I4 Mg1 Rb2 (space group I4/mmm)
functional: PET-MAD-S 1.6 (machine-learned potential)
heat of formation: -1.6 eV/atom